{"formula": "alpha-beryllium dichloride", "case": "biaxially strained by +1% in the (100) plane", "xc": "GLLB-SC", "hole eff. mass (directional harmonic avg.) [m₀]": 3.091}
{"formula": "Zr2GeSiO8", "sg": "I-4", "case": "under uniaxial strain of -3% in the [100] direction, other dimensions fixed", "xc": "DFT (LDA)", "hole eff. mass (directional harmonic avg.) [m₀]": 1.293, "uniaxial tensile stress (negative in compression) [GPa]": -13.98}
{"formula": "Mg5Hg2SeTe6", "sg": "Imm2", "xc": "PBE+D4", "hole eff. mass (directional harmonic avg.) [m₀]": 0.477}
{"formula": "yttrium trichloride", "sg": "R-3", "case": "under 1 GPa", "xc": "optB88-vdW", "hole eff. mass (directional harmonic avg.) [m₀]": 1.151}
{"formula": "HfGeSi2O8", "sg": "Imm2", "xc": "GLLB-SC", "hole eff. mass (directional harmonic avg.) [m₀]": 1.893}
{"formula": "18R-ZnS", "sg": "R3m", "case": "-0.5% uniaxial strain along [0001]", "xc": "WC", "hole eff. mass (directional harmonic avg.) [m₀]": 0.399, "experiment": "unstrained ZnS (phase not stated): hole mass 0.58 m_e"}
{"formula": "Sn3S4Se2", "sg": "P-3m1", "xc": "optB88-vdW", "hole eff. mass (directional harmonic avg.) [m₀]": 0.684}
{"formula": "MgO", "sg": "Fm-3m", "case": "+1.5% uniaxial strain along [110]", "xc": "GLLB-SC", "hole eff. mass (directional harmonic avg.) [m₀]": 1.179}
{"formula": "Al3NP2", "sg": "P3m1", "xc": "TPSS", "remark": "doubtful: the gap is so narrow that the bands may be inverted", "hole eff. mass (directional harmonic avg.) [m₀]": 0.366}
{"formula": "Sc2GaAlO6", "sg": "P-6m2", "xc": "DFT-PBEsol", "hole eff. mass (directional harmonic avg.) [m₀]": 1.135, "modulus of rigidity (Hill average) [GPa]": 91.94, "E_Hill [GPa]": 238.7, "C11 [GPa]": 308.8, "C12 [GPa]": 153.7}
{"formula": "perovskite sodium trifluorozincate", "case": "biaxially strained by +3% in the (001) plane", "xc": "DFT-r2SCAN", "remark": "doubtful", "hole eff. mass (directional harmonic avg.) [m₀]": 1.657}
{"formula": "In2ClBr", "sg": "Amm2", "xc": "DFT-PBE", "hole eff. mass (directional harmonic avg.) [m₀]": 0.396}
{"formula": "LaYSc2O6", "sg": "Fm-3m", "xc": "DFT-PBE", "hole eff. mass (directional harmonic avg.) [m₀]": 0.710}
{"formula": "MgSnS2", "case": "sheet, +1% uniaxial strain along a shortest lattice vector", "xc": "DFT-PBE", "remark": "doubtful", "hole eff. mass (directional harmonic avg.) [m₀]": 1.469}
{"formula": "Cd6SeSTe4", "sg": "P3", "case": "ε_[1-100] = -1.2%, uniaxial", "xc": "DFT (LDA)", "remark": "doubtful: the gap is so narrow that the bands may be inverted", "hole eff. mass (directional harmonic avg.) [m₀]": 0.129}
{"formula": "GaAlB2N4", "sg": "Pm", "xc": "DFT-PBE", "hole eff. mass (directional harmonic avg.) [m₀]": 0.813, "modulus of rigidity (Hill average) [GPa]": 130.5, "E_Hill [GPa]": 330.4, "νH": 0.266, "Vickers hardness predicted by an empirical model [GPa]": 19.71}
{"formula": "Mn2STe", "sg": "Pm", "xc": "DFT-PBEsol", "remark": "doubtful: the gap is so narrow that the bands may be inverted", "hole eff. mass (directional harmonic avg.) [m₀]": 0.695}
{"formula": "strontium lanthanum tin oxide (SrLa2SnO6)", "sg": "R32", "xc": "DFT-PBE", "remark": "doubtful", "hole eff. mass (directional harmonic avg.) [m₀]": 3.082}
{"formula": "TaNb3N4", "sg": "Pmm2", "case": "+1.5% uniaxial strain along [010]", "xc": "DFT-PBE", "remark": "doubtful", "hole eff. mass (directional harmonic avg.) [m₀]": 0.214}
{"formula": "zircon (ZrSiO4)", "xc": "DFT-PBEsol", "hole eff. mass (directional harmonic avg.) [m₀]": 2.369}
{"formula": "Sb2SSeTe", "sg": "R3m", "case": "biaxially strained by -0.75% in the (0001) plane", "xc": "PBE+D3", "remark": "doubtful", "hole eff. mass (directional harmonic avg.) [m₀]": 0.300}
{"formula": "lanthanum scandium aluminum oxide (La2ScAlO6)", "sg": "P4/mmm", "case": "under 3 GPa", "xc": "DFT-PBEsol", "hole eff. mass (directional harmonic avg.) [m₀]": 0.745}
{"formula": "AlB3N4", "sg": "Imm2", "xc": "rVV10", "remark": "doubtful", "hole eff. mass (directional harmonic avg.) [m₀]": 1.137}
{"formula": "indium gallium arsenide (InGa4As5)", "sg": "R3m", "case": "under 8 GPa", "xc": "DFT-PBEsol", "hole eff. mass (directional harmonic avg.) [m₀]": 0.135}
{"formula": "Al5P2As3", "sg": "Imm2", "case": "at the lattice parameters of Ga5P2As3", "xc": "DFT-r2SCAN", "hole eff. mass (directional harmonic avg.) [m₀]": 0.356}
{"formula": "WMoSe2Te2", "sg": "P-6m2", "xc": "rev-vdW-DF2", "remark": "doubtful", "hole eff. mass (directional harmonic avg.) [m₀]": 0.864}
{"formula": "rubidium potassium manganese fluoride (RbK2Mn2F7)", "sg": "I4/mmm", "case": "+1.5% biaxial strain parallel to (001), zero out-of-plane strain", "xc": "DFT-PBE", "remark": "not the ground state; doubtful", "hole eff. mass (directional harmonic avg.) [m₀]": 1.305}
{"formula": "WSSe", "sg": "P-6m2", "xc": "DFT (LDA)", "hole eff. mass (directional harmonic avg.) [m₀]": 0.729}
{"formula": "barium hafnium zirconium oxide (Ba3HfZr2O9)", "sg": "P4/mmm", "xc": "DFT-r2SCAN", "remark": "doubtful", "hole eff. mass (directional harmonic avg.) [m₀]": 1.799}
{"formula": "GeSiN2O", "sg": "Cm", "case": "under uniaxial strain of +3% in the [010] direction, other dimensions fixed", "xc": "DFT-PBE", "hole eff. mass (directional harmonic avg.) [m₀]": 2.302, "uniaxial tensile stress (negative in compression) [GPa]": 7.119}
{"formula": "barium zirconium titanium oxide (Ba2ZrTiO6)", "sg": "Pmm2", "case": "+1% biaxial strain parallel to (010), zero out-of-plane strain", "xc": "vdW-DF-cx", "remark": "doubtful", "hole eff. mass (directional harmonic avg.) [m₀]": 1.305}
{"formula": "HfF2Br2", "sg": "Cmmm", "xc": "PBE+D3(BJ)", "remark": "doubtful", "hole eff. mass (directional harmonic avg.) [m₀]": 1.317}